At the LC-ωPBE-D3(BJ)/SMD//B3LYP-D4 level, the aqueous reaction SiH2(NH2)(SiH3) + H2O → SiH2(OH)(NH2) + SiH4 (undissociated molecules at 1 mol/L in pure water, no explicit solvent) (remark: checked against only a few measurements) shows a Gibbs free energy of reaction at 25 °C of -102.4 kJ/mol.
At the r²SCAN level, an O vacancy in amorphous InGaZnO4 of low density (4.75 g/cm³) (168-atom sample no. 8) (remark: a learned potential made the glass; not checked against measurements; the RPA puts such levels lower in energy; corrected for the glass's own relaxation) shows an energy separation E_C − E_T for the +2/0 transition between the lowest-energy sites of the two charge states of -0.03 eV.
According to HSE06 on r2SCAN+rVV10 geometries, monoclinic Hf0.5Zr0.5O2 (P21/c) missing 1.56% of its O atoms, with the resulting vacancies uncompensated (ε_xx = ε_yy = 0% referred to the polar phase's (111) plane, this phase's own lowest-energy orientation, one SQS realization, Hf16Zr16O63) (remark: not checked against measurements; the monoclinic phase is strongly distorted) has a ΔE relative to the polar Pca2_1 film of 17.5 meV per formula unit.
According to PBEsol ΔSCF on r2SCAN+rVV10 geometries, an O atom (in C4CoO4; bonded to C; O-C 1.16 Å; one of 6 alike) of reacted Co2(CO)8 (split into 2 × C4CoO4 (on Cu)) on bare Cu(111) (coverage 1.14 per nm²) (remark: not checked against measurements; other products may be lower) has a ΔE_B(O 1s) + Φ(adsorbate-free surface), relative to the average over 6 O bonded to C in gaseous Co2(CO)8 of -3.26 eV.
At the HSE level, the Zn–Cd complex (ZnGa–CdGa) in cubic gallium(III) phosphide (lowest-energy structure taken separately for each charge) (remark: not checked against measurements) shows a relaxation volume ΔV_rel of the -1 charge state, Fermi energy at the valence band edge of 8.7 Å³, a trace of the relaxation volume tensor for q = -1, E_F at the CBM of 11.9 Å³, a (dE_f/dε_∥)_min over orientations, (001) biaxial strain, tension positive, q = -1, E_F = E_VBM of -72 meV/%, a max. slope of formation energy vs. (001) biaxial tensile strain across orientational variants of the defect, q = -1, E_F = VBM of -19 meV/%, a strain derivative of the defect formation energy for uniaxial stress along [110] (tensile strain positive), charge state -1, E_F at the VBM, minimum over defect orientations of -46 meV/% and a maximum strain derivative of the defect formation energy over orientations, uniaxial tension along [110], charge state -1, Fermi level at the VBM of 27 meV/%.
At the r2SCAN + T-matrix level, B substituting for Al (BAl) in zinc-blende aluminum antimonide (charge-neutral) (remark: not checked against measurements) shows a lowest resonant phonon-scattering frequency, sharp or broad, from the scattering phase shifts of 3.1 THz.
At the RPBE at r2SCAN's lattice level, the F–O complex (F_{i}–O_{F}) in alpha-calcium fluoride (q = 0, C3v) (remark: the ground state's spin is unsure; the defect has a further local mode, which wasn't calculated) shows a d(O–F) at the defect of 1.494 Å.
According to DD-r2SCAN, the vacancy–Si complex (VAl–SiAl) in wurtzite aluminum nitride (μ_tot(q = 0) = 2 μB, μ_tot(q = -1) = 1 μB) has a configuration coordinate displacement ΔQ for the 0/-1 transition of 1.23 amu^½ Å and a largest single-atom relaxation between charge states 0 and -1 of 0.12 Å.